Calculated properties

Within HSE06, rhombohedral CdGa₄Sb₄Se (space group #160) is found to have a κ_ph at room temperature along the most thermally conductive direction, from the BTE at the HSE06 level of 13.18 W/(m·K).

Within HSE06, ilmenite O₃SnZn is found to have a κ_ph at room temperature along the most thermally conductive direction, from the BTE at the HSE06 level of 7.18 W/(m·K).

zircon-type ScVO4 (space group I41/amd) (temperature: 300) was studied in HSE06, where its κ_ph at room temperature along the most thermally conductive direction, from the BTE at the HSE06 level equals 3.54 W/(m·K), its orientation-averaged phonon thermal conductivity at room temperature excluding phonon-isotope scattering (BTE with the HSE06 hybrid functional) equals 3.52 W/(m·K), its fraction of the scattering of heat-carrying phonons arising from four-phonon (4ph) processes in an HSE06 Boltzmann transport calculation at room temperature equals 16.1 %, its cutoff MFP giving half of the total lattice thermal conductivity at room temperature by the BTE with the HSE06 hybrid functional equals 2.6 nm, its κ_lat (a axis, 300 K, HSE06 BTE) equals 3.54 W/(m·K) and its lattice thermal conductivity along the b axis at room temperature from the Boltzmann transport equation with HSE06 equals 3.54 W/(m·K).

orthorhombic In₄P₃Sb (space group #38) (temperature: 300) was studied in HSE06, where its κ_ph at room temperature along the most thermally conductive direction, from the BTE at the HSE06 level equals 20.24 W/(m·K), its orientation-averaged phonon thermal conductivity at room temperature excluding phonon-isotope scattering (BTE with the HSE06 hybrid functional) equals 17.47 W/(m·K), its fraction of the scattering of heat-carrying phonons arising from four-phonon (4ph) processes in an HSE06 Boltzmann transport calculation at room temperature equals 15.5 %, its cutoff MFP giving half of the total lattice thermal conductivity at room temperature by the BTE with the HSE06 hybrid functional equals 227.9 nm, its κ_lat (a axis, 300 K, HSE06 BTE) equals 20.24 W/(m·K) and its lattice thermal conductivity along the b axis at room temperature from the Boltzmann transport equation with HSE06 equals 16.35 W/(m·K).

Within HSE06, rhombohedral Ba₂Hf₇O₁₆ (space group #148) is found to have a κ_ph at room temperature along the most thermally conductive direction, from the BTE at the HSE06 level of 5.97 W/(m·K).

Within HSE06, BLaO₅Si stillwellite (space group #144) is found to have a κ_ph at room temperature along the most thermally conductive direction, from the BTE at the HSE06 level of 5.75 W/(m·K).

Within HSE06, Mg2InTaO6 (space group R3) is found to have a κ_ph at room temperature along the most thermally conductive direction, from the BTE at the HSE06 level of 8.36 W/(m·K).

Within HSE06, rhombohedral InO₆SbZn₂ (space group #146) is found to have a κ_ph at room temperature along the most thermally conductive direction, from the BTE at the HSE06 level of 5.08 W/(m·K).

Within HSE06+D3, 1T-HfSe2 (space group P-3m1) (temperature: 300) is found to have a κ_ph at room temperature along the most thermally conductive direction, from the BTE at the HSE06 level of 12.34 W/(m·K), an orientation-averaged phonon thermal conductivity at room temperature excluding phonon-isotope scattering (BTE with the HSE06 hybrid functional) of 9.41 W/(m·K), a fraction of the scattering of heat-carrying phonons arising from four-phonon (4ph) processes in an HSE06 Boltzmann transport calculation at room temperature of 5.3 %, a cutoff MFP giving half of the total lattice thermal conductivity at room temperature by the BTE with the HSE06 hybrid functional of 65.7 nm, a κ_lat (a axis, 300 K, HSE06 BTE) of 12.34 W/(m·K) and a lattice thermal conductivity along the b axis at room temperature from the Boltzmann transport equation with HSE06 of 12.34 W/(m·K).

Within HSE06, cubic Ba₆O₈Zr (space group #225) is found to have a κ_ph at room temperature along the most thermally conductive direction, from the BTE at the HSE06 level of 1.67 W/(m·K).

CuHgMn2O6 (space group P-1) (temperature: 300, grain: 20) was studied in HSE06 (remark: without scattering by spins), where its κ_ph at room temperature along the most thermally conductive direction, from the BTE at the HSE06 level equals 4.21 W/(m·K), its orientation-averaged phonon thermal conductivity at room temperature excluding phonon-isotope scattering (BTE with the HSE06 hybrid functional) equals 3.42 W/(m·K), its κ_lat (a axis, 300 K, HSE06 BTE) equals 3.99 W/(m·K), its lattice thermal conductivity along the b axis at room temperature from the Boltzmann transport equation with HSE06 equals 4.14 W/(m·K) and its HSE06 lattice thermal conductivity κ_lat in the c direction at room temperature from the phonon Boltzmann equation equals 2.18 W/(m·K).

orthorhombic Bi₂O₆W (space group #41) was studied in HSE06, where its κ_ph at room temperature along the most thermally conductive direction, from the BTE at the HSE06 level equals 2.57 W/(m·K).

Within HSE06, monoclinic GaO₃Sc (space group #12) (temperature: 300) is found to have a κ_ph at room temperature along the most thermally conductive direction, from the BTE at the HSE06 level of 33.10 W/(m·K), an orientation-averaged phonon thermal conductivity at room temperature excluding phonon-isotope scattering (BTE with the HSE06 hybrid functional) of 22.69 W/(m·K), a fraction of the scattering of heat-carrying phonons arising from four-phonon (4ph) processes in an HSE06 Boltzmann transport calculation at room temperature of 3.5 %, a cutoff MFP giving half of the total lattice thermal conductivity at room temperature by the BTE with the HSE06 hybrid functional of 69.3 nm, a κ_lat (a axis, 300 K, HSE06 BTE) of 15.56 W/(m·K) and a lattice thermal conductivity along the b axis at room temperature from the Boltzmann transport equation with HSE06 of 33.10 W/(m·K).

Within HSE06, monoclinic In₂O₇Si₂ (space group #14) (temperature: 300) is found to have a κ_ph at room temperature along the most thermally conductive direction, from the BTE at the HSE06 level of 7.43 W/(m·K), an orientation-averaged phonon thermal conductivity at room temperature excluding phonon-isotope scattering (BTE with the HSE06 hybrid functional) of 6.22 W/(m·K), a fraction of the scattering of heat-carrying phonons arising from four-phonon (4ph) processes in an HSE06 Boltzmann transport calculation at room temperature of 7.1 %, a cutoff MFP giving half of the total lattice thermal conductivity at room temperature by the BTE with the HSE06 hybrid functional of 42.7 nm, a κ_lat (a axis, 300 K, HSE06 BTE) of 6.86 W/(m·K) and a lattice thermal conductivity along the b axis at room temperature from the Boltzmann transport equation with HSE06 of 5.87 W/(m·K).

Within HSE06, tetragonal CuGaS₄Zn₂ (space group #121) is found to have a κ_ph at room temperature along the most thermally conductive direction, from the BTE at the HSE06 level of 15.52 W/(m·K) and a relative increase in HSE06 κ_ph at room temperature with all elements monoisotopic of 1.4 %.

Within HSE06, tetragonal Ag₂GeMgTe₄ (space group #121) is found to have a κ_ph at room temperature along the most thermally conductive direction, from the BTE at the HSE06 level of 1.48 W/(m·K) and a relative increase in HSE06 κ_ph at room temperature with all elements monoisotopic of 1.17 %.